Simulation summary

transition-state theory on RPBE//r2SCAN+rVV10 predicts that the etch step (*Si)GeBr3 + HF(g) + H2O(g) → *SiH + GeBr3F(g) + H2O(g) (HF breaking the last Ge-Si back bond, with H2O as the proton's relay) on Si(111), with one H on each top Si atom (1.15 nm² cell) (remark: r2SCAN+rVV10 missed its lab check on barriers) has a log10 of the forward rate constant (s⁻¹) at 25 °C, starting from the adsorbed reactant of -36.1 and a log10 of the forward rate constant (s⁻¹) at 250 °C, starting from the adsorbed reactant of -16.0.
transition-state theory on r2SCAN+rVV10 predicts that the reaction SiHCl2* → SiCl2* + H* (decomposition of an adsorbed fragment; the group's H moves to a surface Si atom that is three or more bonds from its site, and its Si atom bonds to a surface Ge atom that is two bonds from its site) at the two atoms of one dimer (Si-SiHCl2 and Si-H) on otherwise clean Si₀.₅Ge₀.₅(001)-(2×1) coherently strained to Si (−2.0% strain) (A = 2.36 nm² per surface cell) (remark: this method missed its lab check on barriers; a lower path may exist; one random arrangement of the alloy; the reference surface relaxed to a lower form) has a log10 of k in 1/s for the activated step at a temperature of 400 °C of -0.4, a log10 of k in 1/s for the activated step at a temperature of 600 °C of 2.6, a log10 of k in 1/s for the activated step at a temperature of 800 °C of 4.5 and a log10 of k in 1/s for the activated step at a temperature of 1000 °C of 5.8.
transition-state theory on HSE06-D3(BJ)//r2SCAN+rVV10 gives the etch step (*O)3ZrF + HF(g) → (*O)2ZrF2···*OH (HF adding across the Zr-O back bond; Zr in place of the reacting Si atom) on α-cristobalite SiO2(101) with 4.9 single silanols per nm² (1.63 nm² cell) (remark: r2SCAN+rVV10 missed its lab check on barriers; a lower adsorbed state, with the proton already passed, may exist; a lower path may exist) a log10 of the forward rate constant (s⁻¹) at 25 °C, starting from the adsorbed reactant of 6.8, a log10 of the forward rate constant (s⁻¹) at 250 °C, starting from the adsorbed reactant of 9.5 and a log10 of the forward rate constant (s⁻¹) at 600 °C, starting from the adsorbed reactant of 10.9.
transition-state theory on ωB97M-V//r2SCAN+rVV10 predicts that the reaction N-GaMe2* + NH3 → N-GaMe(NH2)* + CH4 (co-reactant's ligand exchange; following N-H* + GaMe3 → N-GaMe2* + CH4; the grafted Ga is bonded to one N and one NH2 of the surface) on GaN(101̄0) fully covered by NH₂ on the top Ga sites and H on the top N sites, one per site (A = 0.99 nm² per surface cell) (remark: r2SCAN+rVV10 missed its lab check on barriers) has a base-10 logarithm of the rate constant (s⁻¹) at 300 °C, with the adsorbed state as the initial state of -5.0 and a base-10 logarithm of the rate constant (s⁻¹) at 400 °C, with the adsorbed state as the initial state of -2.3.
transition-state theory on rev-vdW-DF2//r2SCAN+rVV10 gives the reaction TiCl3* → TiCl2* + Cl* (further dissociation; following TiCl4 → TiCl3* + Cl*; the grafted Ti is bonded to three Ir of the surface) on clean iridium (111) surface (A = 1.02 nm² per surface cell) (remark: not checked against measurements) a log10 of k in 1/s for the activated step at a temperature of 100 °C of 6.9, a log10 of k in 1/s for the activated step at a temperature of 200 °C of 8.1, a log10 of k in 1/s for the activated step at a temperature of 300 °C of 8.9 and a log10 of k in 1/s for the activated step at a temperature of 400 °C of 9.4.
transition-state theory on HSE06-D3(BJ)//r2SCAN+rVV10 gives the reaction C (second layer) + Si (top layer) → C (top layer) + Si (second layer) (direct exchange between the top two layers; the two bonded atoms swap places directly, with no adatom or vacancy to help) on clean Si(001)-2×1, strained by −3.0% in its plane (2.22 nm² cell) (remark: not checked against measurements; a bare dimer is flat rather than buckled in some state) a log10 of k in 1/s for the activated step at a temperature of 400 °C of -8.4, a log10 of k in 1/s for the activated step at a temperature of 600 °C of -3.4, a log10 of k in 1/s for the activated step at a temperature of 800 °C of -0.3 and a log10 of k in 1/s for the activated step at a temperature of 1000 °C of 1.8.
transition-state theory on HSE06-D3(BJ)//r2SCAN+rVV10 predicts that the reaction H* + H* → H2(g) (recombinative desorption) at the two atoms of one dimer (Ge-H and Sn-H) on otherwise bare Ge(001)-(2×1) (A = 2.56 nm² per surface cell) (remark: r2SCAN+rVV10 missed its lab check on barriers; the surface rearranged as it relaxed) has a log10 of k in 1/s for the activated step at a temperature of 300 °C of 0.2, a log10 of k in 1/s for the activated step at a temperature of 400 °C of 2.2 and a log10 of k in 1/s for the activated step at a temperature of 500 °C of 3.6.
transition-state theory on RPBE//r2SCAN+rVV10 predicts that the reaction Mg (adatom) + Ga (top layer) → Mg (top layer) + Ga (adatom) (an adatom's exchange into the top layer) on clean GaSb(110) (1.58 nm² cell) (remark: not checked against measurements) has a log10 of k in 1/s for the activated step at a temperature of 400 °C of 8.4, a log10 of k in 1/s for the activated step at a temperature of 550 °C of 9.2 and a log10 of k in 1/s for the activated step at a temperature of 700 °C of 9.8.
transition-state theory on r2SCAN+rVV10 predicts that the reaction N-H* + Sn(NMe2)4 → N-Sn(NMe2)3* + HNMe2 (first ligand exchange) on NH₂/NH-terminated β-Si₃N₄(0001) (6.0 NH₂ nm⁻², 6.0 NH nm⁻²) (A = 1.50 nm² per surface cell) (remark: this method missed its lab check on barriers; a higher saddle may lie on the way) has a base-10 logarithm of the rate constant (s⁻¹) at 100 °C, with the adsorbed state as the initial state of 0.7, a base-10 logarithm of the rate constant (s⁻¹) at 200 °C, with the adsorbed state as the initial state of 3.3, a base-10 logarithm of the rate constant (s⁻¹) at 300 °C, with the adsorbed state as the initial state of 4.9 and a base-10 logarithm of the rate constant (s⁻¹) at 400 °C, with the adsorbed state as the initial state of 6.1.
transition-state theory on r2SCAN+rVV10 gives the etch step *AlF + *F → AlF2(g) (the Al is an adatom, and takes F from the terrace) on RuAl(110) with 4.0 F per nm² on its terrace (1.00 nm² cell) (remark: not checked against measurements; a higher saddle may lie on the way; r2SCAN+rVV10's magnetism here may be an artefact; the products lie above the transition state) a log10 of the rate constant of the barrier-crossing step at 25 °C, with k in s⁻¹ of 10.6, a log10 of the rate constant of the barrier-crossing step at 250 °C, with k in s⁻¹ of 11.6 and a log10 of the rate constant of the barrier-crossing step at 600 °C, with k in s⁻¹ of 12.1.
transition-state theory on HSE06-D3(BJ)//r2SCAN+rVV10 predicts that the reaction O-H* + Hf(MeCp)2Me(OMe) → O-Hf(MeCp)2(OMe)* + CH4 (first ligand exchange) on monoclinic HfO₂(1̄11) with hydroxyl coverages of 2.3 OH/nm² (terminal) and 2.3 OH/nm² (bridging) (A = 1.31 nm² per surface cell) (remark: r2SCAN+rVV10 missed its lab check on barriers; a higher saddle may lie on the way; other bonds change too) has a base-10 logarithm of the rate constant (s⁻¹) at 100 °C, with the adsorbed state as the initial state of 3.5, a base-10 logarithm of the rate constant (s⁻¹) at 200 °C, with the adsorbed state as the initial state of 5.6, a base-10 logarithm of the rate constant (s⁻¹) at 300 °C, with the adsorbed state as the initial state of 6.9 and a base-10 logarithm of the rate constant (s⁻¹) at 400 °C, with the adsorbed state as the initial state of 7.9.
transition-state theory on r2SCAN+rVV10 predicts that the etch step *PtCl + *Cl → PtCl2(g) (the Pt is an adatom, and takes Cl from the terrace) on Pt(111) with 3.7 Cl per nm² on its terrace (1.07 nm² cell) (remark: not checked against measurements; a higher saddle may lie on the way; its electronic state is in doubt; the products lie above the transition state; the saddle may be that of another motion) has a log10 of the rate constant of the barrier-crossing step at 25 °C, with k in s⁻¹ of 10.2, a log10 of the rate constant of the barrier-crossing step at 250 °C, with k in s⁻¹ of 11.3 and a log10 of the rate constant of the barrier-crossing step at 600 °C, with k in s⁻¹ of 11.8.
transition-state theory on rev-vdW-DF2//r2SCAN+rVV10 predicts that the reaction H* + H* → H2(g) (recombinative desorption) at neighbouring atoms of two dimers in one row (Si-H and Si-H) on Si(001)-2x1:H containing one surface As atom, placed at the closest like site that is not a bonded neighbour of the reaction site (As without H, 2.36 nm² supercell) (remark: r2SCAN+rVV10 missed its lab check on barriers) has a log10 of k in 1/s for the activated step at a temperature of 400 °C of -1.3, a log10 of k in 1/s for the activated step at a temperature of 600 °C of 2.3, a log10 of k in 1/s for the activated step at a temperature of 800 °C of 4.5 and a log10 of k in 1/s for the activated step at a temperature of 1000 °C of 6.0.
transition-state theory on RPBE//r2SCAN+rVV10 predicts that the reaction O-H* + O-Zr(NMe2)3* → (O)2Zr(NMe2)2* + HNMe2 (later ligand exchange; following O-H* + Zr(NMe2)4 → O-Zr(NMe2)3* + HNMe2; the grafted Zr is bonded to one O and two OH of the surface) on hydroxylated α-Al₂O₃(0001) surface (15.3 bridging OH nm⁻²) (A = 1.37 nm² per surface cell) (remark: r2SCAN+rVV10 missed its lab check on barriers; the products lie above the transition state) has a log10 of k in 1/s for the activated step at a temperature of 100 °C of 11.4, a log10 of k in 1/s for the activated step at a temperature of 200 °C of 11.6, a log10 of k in 1/s for the activated step at a temperature of 300 °C of 11.8 and a log10 of k in 1/s for the activated step at a temperature of 400 °C of 11.9.
transition-state theory on r2SCAN+rVV10 predicts that the ligand transfer F* + Hhfac → hfac* + HF, which hands hfac to a top Al atom (originally bonded to 5 F) on amorphous form of AlF₃ (surface area of 1.39 nm² per cell) (remark: this method missed its lab check on barriers; a higher saddle may lie on the way; a lower path may exist; one site of one small amorphous model; the barrier may be largely the molecule's release from another site; the products lie above the transition state) has a base-10 logarithm of the forward rate constant in s⁻¹ at 150 °C, with the adsorbed state as the initial state of -6.3, a base-10 logarithm of the forward rate constant in s⁻¹ at 250 °C, with the adsorbed state as the initial state of -2.5 and a base-10 logarithm of the forward rate constant in s⁻¹ at 350 °C, with the adsorbed state as the initial state of 0.1.
transition-state theory on HSE06-D3(BJ)//r2SCAN+rVV10 gives the reaction NH3(g) → NH2* + H* (dissociative adsorption; NH2 goes to the Al rest atom and H to the Al adatom) at an adatom and the nearest rest atom (bare Al and bare Al) on clean (0001) surface of AlN with aluminum adatoms in a 2×2 pattern (in-plane supercell area of 1.00 nm²) (remark: r2SCAN+rVV10 missed its lab check on barriers) a log_10 k(1100 °C) for barrier crossing by the adsorbed reactant (k in s⁻¹) of 9.6, a log_10 k(1350 °C) for barrier crossing by the adsorbed reactant (k in s⁻¹) of 10.1 and a log_10 k(1600 °C) for barrier crossing by the adsorbed reactant (k in s⁻¹) of 10.5.